Calculated properties

With PET-OMat-S (machine-learned potential), we obtain for A15 V3As (Pm-3n) (+1.5% biaxial strain in the (110) plane, other dimensions held) an energy relative to the unstrained structure of 7.099 meV per atom and a mean in-plane stress (negative in compression) of 5.602 GPa.
Calculations on CuNiCo2 (R3m, #160) (+2.4% biaxial strain parallel to (10-10), zero out-of-plane strain) with MACE-MPA-0 (machine-learned potential) yield an energy relative to the unstrained structure of 15.52 meV per atom and a mean in-plane stress (negative in compression) of 8.634 GPa.
With PBE+D3(BJ), we obtain for Al2AsSb (R3m, #160) (+0.75% biaxial strain parallel to (0001)) an energy relative to the unstrained structure of 1.060 meV per atom and a mean in-plane stress (negative in compression) of 0.973 GPa.
Calculations on Al2RbKGe2O8 (P3, #143) (+3% biaxial strain parallel to (0001)) with DFT (PBEsol) yield an energy relative to the unstrained structure of 8.232 meV per atom and a mean in-plane stress (negative in compression) of 2.905 GPa.
With DFT (PBE), we obtain for antiperovskite SnCa3O (+1.5% biaxial strain parallel to (001)) an energy relative to the unstrained structure of 3.431 meV per atom and a mean in-plane stress (negative in compression) of 1.606 GPa.
With MACE-MPA-0 (machine-learned potential), we obtain for ZnCd3O4 (P-43m) (+0.75% uniaxial strain along [001]) an energy relative to the unstrained structure of 0.080 meV per atom and a uniaxial stress (+ tensile, − compressive) of 0.222 GPa.
Calculations on Ni4CoSi10 (Immm, #71) (-1% biaxial strain parallel to (100)) with GFN1-xTB (tight binding) yield an energy relative to the unstrained structure of 1.190 meV per atom and a mean in-plane stress (negative in compression) of -1.343 GPa.
Calculations on Zn3CdSe2Te2 (Pm, #6) (-1.2% biaxial strain parallel to (001)) with r2SCAN meta-GGA yield an energy relative to the unstrained structure of 2.497 meV per atom and a mean in-plane stress (negative in compression) of -1.163 GPa.